Simulation summary

## PtW(100) slab (P4/mmm, No. 123)
r²SCAN results
WF: 4.85 eV

## Sn₃Au₈(1̄11) slab (P1̄, No. 2)
r²SCAN results
WF: 4.54 eV

## Ga₃MgCa(112) slab (I4̄m2, No. 119)
r²SCAN results
WF: 3.95 eV

## In₃Rh₄Sc(001) slab (I4/mmm, No. 139)
r²SCAN results
WF: 4.13 eV

## Ti₄SiN₂(202̄1) slab (P6₃/mmc, No. 194)
r²SCAN results
WF: 3.75 eV

## Ga2Se3 (R-3m), (0001) surface
r²SCAN+rVV10 results
WF: 6.10 eV

## TaWB (Cmcm), (150) surface
r²SCAN results
WF: 4.78 eV

## antiperovskite Sc3AlC (Pm-3m), (210) surface
GGA-PBEsol results
WF: 3.26 eV

## Sc2TiPt3 (Immm), (114) surface
GGA-PBEsol results
WF: 3.90 eV

## Mn5Si3-type Zr₅Si₃(0001) slab (P6₃/mcm, No. 193)
GGA-PBEsol results
WF: 3.36 eV

## δ-Al₃Pd₂(011̄1) slab
r²SCAN results
WF: 4.42 eV

## Gd2PdAl3 (P21/m), (10-1) surface
r²SCAN results
WF: 3.20 eV

## Cu₁₃Ge₂(001) slab (C2/m, No. 12)
r²SCAN results
WF: 4.54 eV

## τ4-Al₃FeSi₂(100) slab (Pbcn, No. 60), spin-unpolarized
r²SCAN results
WF: 4.62 eV

## Y8C3O2 (C2/m), (310) surface
r²SCAN results
WF: 2.70 eV

## hexagonal close-packed Ti(101̄0) slab
r²SCAN+rVV10 results
WF: 3.95 eV
experiment: Ti (P63/mmc): work function = 4.33 eV (clean surface in vacuum)